NpCe3O8 (R-3m, #166)
functional: DFT (PBEsol)
remark: the magnetic order is undecided
total magnetic moment per atom: 0.25 μB/atom

GaCdAgTe3 (Cm, #8)
functional: DFT (r2SCAN)
total magnetic moment per atom: 0.00 μB/atom

Sc2GeTe4 (C2/m, #12)
functional: hybrid DFT (HSE06)
total magnetic moment per atom: 0.00 μB/atom

Ca4Zr3TiO12 (P-1)
functional: hybrid DFT (HSE06)
total magnetic moment per atom: 0.00 μB/atom